Computed values

r2SCAN gives Ce2WC2 (P42/mnm) a logarithmic derivative of the magnetic moment with respect to volume of 5.99 and a bulk modulus of 121 GPa.

r2SCAN gives Ti2PdSn (P4/mmm, No. 123) a logarithmic derivative of the magnetic moment with respect to volume of 0.54 and a bulk modulus of 135 GPa.

r2SCAN gives Sc9HfZr2 (P4/mmm) a logarithmic derivative of the magnetic moment with respect to volume of 1.29 and a bulk modulus of 61.9 GPa.

r2SCAN predicts that CuV2Te4 (Pm, No. 6) has a logarithmic derivative of the magnetic moment with respect to volume of 0.46 and a bulk modulus of 50.4 GPa.

r2SCAN gives VCrP2 (P-3m1, No. 164) a logarithmic derivative of the magnetic moment with respect to volume of 1.55 and a bulk modulus of 113 GPa.

r2SCAN gives Sc5Zn3 (P4/mmm, No. 123) a logarithmic derivative of the magnetic moment with respect to volume of -0.32 and a bulk modulus of 71.5 GPa.

r2SCAN gives Ca2Rh2Cu (Immm) a logarithmic derivative of the magnetic moment with respect to volume of 2.90 and a bulk modulus of 79.4 GPa.

r2SCAN gives Zr2Co4P3 (P-62m, No. 189) a logarithmic derivative of the magnetic moment with respect to volume of 6.63 and a bulk modulus of 216 GPa.

r2SCAN predicts that La7Y5 (C2/m, No. 12) has a logarithmic derivative of the magnetic moment with respect to volume of 2.00 and a bulk modulus of 29.4 GPa.

r2SCAN gives Sr2MgIn (Cmcm, No. 63) a logarithmic derivative of the magnetic moment with respect to volume of -0.06 and a bulk modulus of 27.1 GPa.

r²SCAN+U predicts that Ba3NiO5 (I4/mcm) has a logarithmic derivative of the magnetic moment with respect to volume of 0.07 and a bulk modulus of 78.6 GPa.

r2SCAN gives Ti4NiRu3 (Pmmm) a logarithmic derivative of the magnetic moment with respect to volume of 1.25 and a bulk modulus of 210 GPa.